Calculated properties

Zn5HgO6 (C2/m) by MACE-MPA-0 (machine-learned potential) => ΔHf -1.18 eV atom⁻¹
Ga2Al4As3Sb3 (P3m1) by DFT-PBEsol => ΔHf -0.20 eV atom⁻¹
In2Ga2P3Sb (Cm) by DFT (r2SCAN) => crystallographic density Dx 4.832 g cm⁻³, mean nearest-neighbour distance 2.479 Å, lattice constant a 13.81 Å, unit cell dimension b 4.121 Å, c-axis length 7.156 Å, angle β between the conventional lattice vectors a and c 99.93 deg
Mg2V2O7 (P-1), uniaxial strain ∥ [010]: +1% by DFT-PBEsol => strain energy 0.385 meV atom⁻¹, uniaxial stress (+ tensile, − compressive) 1.003 GPa
GePb2C2Sn (I-4m2) by hybrid DFT (HSE06) => average DOS within approximately ±0.2 eV of the Fermi level 0.353 states/eV per atom
Be5Fe (F-43m), uniaxial strain ∥ [001]: -3% by DFT-PBEsol => average DOS within approximately ±0.2 eV of the Fermi level 0.532 states/eV per atom, spin polarization near the Fermi level -51.61 %, largest on-site spin moment 1.248 Bohr magnetons, E_MCA (positive: easy axis, negative: easy plane) -0.021 meV atom⁻¹, MCA energy density (+ easy axis, − easy plane) -0.426 MJ/m³, orbital part of the moment on the most strongly magnetic element 0.083 Bohr magnetons
MgBeSnPbAs4 (C2), C2-type ordering by MACE-MPA-0 (machine-learned potential) => modulus of rigidity (Hill average) 19.86 GPa, Hill-averaged Young's modulus 53.30 GPa, Γ-point frequency of the computational cell's topmost phonon branch 496.9 1/cm, ΔE relative to the I-4 configuration -7.469 meV atom⁻¹, isotropic Poisson ratio (VRH) 0.342, vL (polycrystal) 3.959 km/s
Ti5Cu6Al (Immm), +0.8% biaxial strain in the (010) plane by DFT-PBEsol => cell volume per atom 13.8 Å3/atom
Cr2Fe2PtNi3 (I4mm) by PET-OMat-S (machine-learned potential) => elastic constant C44 128.6 GPa, isotropic Poisson ratio (VRH) 0.262, vL (polycrystal) 5.414 km/s, S-wave velocity of the polycrystalline material 3.076 km/s, θD from the mean sound velocity 447.2 K
Cu3ZnAl2 (Imma), (001) plane strained biaxially by -1.2% by DFT (r2SCAN) => cell volume per atom 12.5 Å3/atom
C8H2Cl4O4 (C2/m), under 6 GPa pressure by r²SCAN+D3(BJ) => cell volume per atom 11.5 Å3/atom
C20H8S2 (P21/c), at 4.5 GPa by HSE06+D3(BJ) => calculated smallest direct gap 2.510 eV
Ta4Mo3 (I4/mmm), +2% uniaxial strain along [100], other dimensions held by DFT (r2SCAN) => average DOS within approximately ±0.2 eV of the Fermi level 0.849 states/eV per atom, strain energy 6.715 meV atom⁻¹, uniaxial stress (+ tensile, − compressive) 6.661 GPa
Ba2HfOS3 (Immm), (001) plane strained biaxially by +0.5% by evGW0@r²SCAN => calculated band-gap energy 3.24 eV
SrRu2Ge2 (I4/mmm) by MS2 => average DOS within approximately ±0.2 eV of the Fermi level 0.446 states/eV per atom
Ti2NbMoS8 (Pmm2), +2% axial strain along [100] at fixed cross-section by rev-vdW-DF2 => calculated band-gap energy 0.00 eV